Within r²SCAN+DMFT at 600 K with a fixed double counting, intermetallic MnZn<sub>2</sub>Ga in P4/mmm is found to have a spectral weight on magnetic ions normalised to the total at the poorer edge of the DMFT energy gap, assigned 0 if there is no gap or a broad band sets it of 0.00 %.